DFT results

1. LaRbI₄ in C2/c: r²SCAN+rVV10 mean Bader charge (Rb) 0.85 e, mean Bader charge (La) 1.89 e, mean Bader charge (I) -0.68 e
2. AlZnGe₂As₄ in Fmm2: DFT (r2SCAN) bulk modulus 62 GPa
3. TmTb₂Na₃S₆ in C2/m: DFT (r2SCAN) formation energy -2.15 eV/atom
4. W₂H₃P₄O₁₆ in P1: r²SCAN+U electron mass (along a) 0.98 m_e